We ran optB88-vdW on Zn incorporated on the Pt sublattice (Zn(Pt)) (site 1 of 4) in Mg2ZrPt9 in P4/mmm (1 in 18) (remark: doubtful: it includes the strain energy of another functional's geometry) and found that its substitution energy is 0.27 eV. We ran DFT (PBEsol) on Au incorporated on the Ti sublattice (Au(Ti)) in Cu3Au-type TiPt3 (25% Au) and found that its density of states within about 0.4 eV of the Fermi level is 0.591 states/eV per atom. We ran PBEsol+DMFT on Mn3Fe4 in C2/m and found that its largest lasting moment of a d shell in the paramagnet is 1.574 μB and its largest instantaneous moment of a d shell is 2.492 μB. We ran DFT (LDA) on the (100) surface of LaCo2SiP in I4mm (7.9 Å film) and found that its work function is 4.10 eV. We ran DFT (r2SCAN) on Ba2Cu3BiO6 in P4/mmm and found that its computed band gap is 0.00 eV. We ran hybrid DFT (HSE06) on Pb incorporated on the In sublattice (Pb(In)) in InGaZnO4 in R3m (1 in 4) and found that its computed gap between filled and empty levels is 0.000 eV. We ran hybrid DFT (HSE06) on the (001) surface of IrSiTe in P21/c (11.6 Å film) (remark: doubtful: it includes the strain energy of another functional's geometry) and found that its surface energy is 1.24 J/m2. We ran DFT (r2SCAN) on the (11-20) facet of FrLuS2 in R-3m (7.9 Å film) and found that its surface energy is 0.49 J/m2.